Simulation summary

[LAK on r2SCAN geometries] underdense amorphous InGaZnO₄ of density 5.24 g/cm³, Ga atom (neighbours O at 1.82, 1.84, 1.87 and 1.88 Å; nearest metal Ga at 3.08 Å; 4.75 Å from the defect) at an O vacancy (charge +1; the missing O was bonded to 1 Ga and 2 Zn; nearest metals Ga at 1.9 Å, Zn at 2.3 Å, Zn at 2.3 Å, Zn at 3.1 Å and In at 3.7 Å) (remark: a learned potential made the glass; this form is never the stable one in HSE06): s-channel spin population in the atom's projector augmented-wave sphere = 0.006 electrons, on-site p spin magnetisation within the PAW radius = 0.006 electrons, net spin of d character in the atom's projector augmented-wave sphere = 0.001 electrons